Computed values

vdW-DF3-opt2 predicts that As1 Bi1 Se2 Te1 (R3m) has a calculated energy gap of 0.00 eV. HSEsol gives As3 N1 Sn2 Zn2 (C2) a calculated energy gap of 0.32 eV. DFT-r2SCAN gives β-tin Ge a calculated energy gap of 0.00 eV. DFT-HSE06 gives Ca1 In2 O4 (Pnma) a calculated energy gap of 3.58 eV. In experiments on Ca1 In2 O4 (Pnma), the band gap is 3.2 eV (powder, approximate, RuO2-loaded photocatalyst). DD-r²SCANH with spin-orbit coupling predicts that Ba1 Cd1 Ge1 Te4 (Ama2) has a calculated energy gap of 1.29 eV. evGW0 gives Cd1 Hg2 Mg1 Se4 (I-42m) a calculated energy gap of 1.40 eV. DFT-HSE06 predicts that RbC4O3N2H4Br (P21/c) has a calculated energy gap of 4.43 eV. r²SCAN+rVV10 gives Cu2 Sn2 Sr1 (C2/m) a calculated energy gap of 0.00 eV. DFT-r2SCAN gives Ga3 Ir4 Th2 (Cmce) a calculated energy gap of 0.00 eV. evGW0 gives Hg4 Mg7 Pb1 S16 Zn4 (I-4) a calculated energy gap of 1.96 eV. r²SCAN+rVV10 gives Fe1 Nb4 Si1 (P4/mcc) a calculated energy gap of 0.00 eV. DFT-HSE06 gives Bi4 Cu4 O32 Se1 W7 (P1) a calculated energy gap of 1.36 eV.